Calculated properties

compound; symmetry; case; method; remark; result
CoNi2Sn4; R-3m; Zn substituting for Ni, 1 in 8; GGA-PBEsol; -; energy of substitution 0.68 eV
LiNb3O8; P21/m; zinc substituting for lithium, substitution level 1/4; GGA-PBEsol; doubtful: it relaxed to a cell whose proportions differ from the given one's by over 8%; energy of substitution 2.34 eV
Mg5In; C2/m; -; mBEEF; doubtful; DOS within ~0.4 eV of E_F 0.383 states/eV per atom
ordered Sc0.25In0.25Al0.5N; Pmm2; neutral indium vacancy, 32-atom host supercell; r²SCAN+D3(BJ)-ATM; doubtful: the moment doesn't fit the electron count, so bands are partly filled on this k-mesh; "total spin moment m_s of the cell 2.612 Bohr magnetons; maximum site-projected spin moment 0.248 Bohr magnetons"
CaLa4Zn5; P4/mmm; (110)-oriented surface, 5.2 Å thick layer; HSE; -; DOS within ~0.2 eV of E_F 0.980 states/eV per atom
V3Cu2; I4/mmm; (001)-oriented surface, 20.6 Å thick layer; optB86b-vdW; -; E_vac − E_F 4.70 eV
Ga2BAs2Sb; Imm2; -; GGA-PBEsol; -; "hole effective mass (harmonic mean over directions) 0.119 m_0; arithmetic mean of the Voigt and Reuss shear moduli 52.79 GPa; E_Hill 129.3 GPa; Hill-averaged Poisson ratio 0.225; calculated Vickers hardness (empirical relation) 7.971 GPa"
BaGa4O7; Pmn21; lead substituting for gallium (site 2 of 2), substitution level 1/16; AM05; -; "total spin moment m_s of the cell 1 Bohr magnetons; maximum site-projected spin moment 0.260 Bohr magnetons"
GeSi5C2; P3m1; (11-20) surface, 6.7 Å film; HSE; doubtful: this k-mesh is coarse for a metal; ionization potential (IP) 4.94 eV
TiPdSi; Pnma; (010)-oriented surface, 7.5 Å thick layer; TASK; -; E_vac − E_F 4.07 eV
ZrPdSi; Pnma; gallium substituting for silicon, substitution level 1/8; LDA; doubtful: it includes the strain energy of another functional's geometry; energy of substitution 0.93 eV
Ca2CoTeO6; P21/c; neutral Ca-on-Co antisite, 40-atom cell; r²SCAN-L; -; "total spin moment m_s of the cell 9 Bohr magnetons; maximum site-projected spin moment 2.618 Bohr magnetons"
ordered MoS0.5SeTe0.5; -; phosphorus substituting for selenium (site 2 of 2) in a sheet, substitution level 1/12; LDA; doubtful; EA 4.77 eV
Cu11Ga3; Pm; neutral Cu vacancy (site 4 of 6), 28-atom cell; r²SCAN; -; "average outward relaxation of the first-neighbor shell around the defect -0.022 Å; maximum change in position of a host atom 0.091 Å"
NbSi2C3; Cm; boron substituting for carbon (next to 2 Nb and 2 Si), substitution level 1/15; HSE; -; energy of substitution 0.29 eV
CaLa3Se4; Cmmm; neutral Se vacancy (next to 1 Ca and 5 La), 32-atom cell; optPBE-vdW; -; DOS within ~0.4 eV of E_F 0.607 states/eV per atom